First-principles data

## Mg6TiO8 (space group Fm-3m), -1% uniaxial strain along [001]
PBEsol results
remark: doubtful
conduction-band effective mass: 2.78 m₀

## Zn4SeTe2S (space group Cm)
SG4 results
conduction-band effective mass: 0.12 m₀

## SrPS4 (space group P-1)
r2SCAN results
conduction-band effective mass: 1.85 m₀

## BiBa$_2$SbO$_2$Te$_3$ (space group Cm, monoclinic)
PBEsol results
remark: doubtful
conduction-band effective mass: 0.24 m₀